Simulation summary

At the DFT (PBEsol) level, hexagonal Hf3C2Sb [P63/mmc] (-1.5% (0001) biaxial strain) shows a calculated bandgap energy of 0.00 eV.